DFT results

VASP (PBEsol with hybrid band edges) predicts that SnS with 10^18.6 sodium dopant atoms per cubic centimetre, synthesized at 350 °C with the anion share set to 1 (remark: an upper limit) has a log10 of the compensating charge concentration in cm⁻³ of 12.

HSE (25% exact exchange, 33% in cubic BN) defect energies in mass action predicts that diamond (C) synthesized at 1700 °C with boron doping at a level of 10^20.15 cm⁻³ (remark: an upper limit) has a log10 of the compensating charge concentration in cm⁻³ of 12.

Our DFT code (r2SCAN) gives MoS2 with 5% WS2, doped with 10^16.8 cm⁻³ Ta, grown at 950 °C with anion share 1 and 10^−4 bar of hydrogen, annealed at 675 °C (remark: hydrogen from H2 or its compound with the anion, whichever gives it the lower chemical potential; an upper limit) a log10 of the compensating charge concentration in cm⁻³ of 12.

HSE (25% exact exchange in Si, 33% in Ge) defect energies with mass action gives Si, doped with 10^18.15 cm⁻³ B, grown at 1200 °C (remark: an upper limit) a log10 of the compensating charge concentration in cm⁻³ of 12.

HSE (33% exact exchange) defect energies in mass action predicts that GaAs grown in a hydrogen ambient (10^−1 bar, 550 °C, anion share 0.55) with Be at a doping level of 10^18.2 cm⁻³ and given a post-growth anneal at 400 °C (remark: an upper limit) has a log10 of the compensating charge concentration in cm⁻³ of 12.

HSE (33% exact exchange) defect energies in mass action predicts that GaSb with 10^18.82 zinc dopant atoms per cubic centimetre, synthesized at 400 °C with the anion share set to 0.7 (remark: an upper limit) has a log10 of the compensating charge concentration in cm⁻³ of 12.

VASP (PBEsol) predicts that WS₂ with 10^20.4 niobium dopant atoms per cubic centimetre, synthesized at 700 °C with the anion share set to 1 (remark: an upper limit) has a log10 of the compensating charge concentration in cm⁻³ of 12.

Our DFT code (r2SCAN) predicts that GaSe with 10^15.3 cadmium dopant atoms per cubic centimetre, synthesized at 600 °C with the anion share set to 1 (remark: an upper limit) has a log10 of the compensating charge concentration in cm⁻³ of 12.